At the r2SCAN+rVV10 level, the Rb2AgVSe4(100) surface in Fddd, No. 70 (5.9 Å thick film) shows an electron affinity (EA) of 3.7 eV.